ωB97M-V//r2SCAN+rVV10 predicts that the reaction C4H10O3P* + H* → BuPO3H2 at a full inhibitor layer of butylphosphonic acid (bound by BuPO3H2 + OH* → PC4H10O3* + H2O; 3.4 per nm²) on a-SiO2 with an OH site density of 4.1 sites/nm² (1.45 nm² cell) (remark: r2SCAN+rVV10 missed its lab check on layers' densities and losses; one patch of a glass that a learned potential made; the slab has a lower form) has a barrier height of 2.33 eV.
r2SCAN-D4/SMD//B3LYP-D4 predicts that the aqueous cleavage of the Hf-O bond of Hf(OH)3-OAl(OH)2(H2O) (a cluster model of doped or mixed HfO2) by HCl (3 further explicit waters, etchant at 1 mol/L, its parts already together, a path on which the metal first binds the new group) (remark: this method missed its lab check; the metal has fewer neighbors than in many solids, so may react far more easily than its film; the metal may hold too few waters; ωB97M-V's barriers on metals are below measured ones; forms with a further bridge, which can be much lower, were left out) has a maximum Gibbs energy rise from the reactants or any minimum to a later transition state at 25 °C of 53.9 kJ/mol and a log10 of the reaction rate per bond in 1/s from the Eyring equation at 25 °C with the preassociated etchant complex at 1 M of 3.4.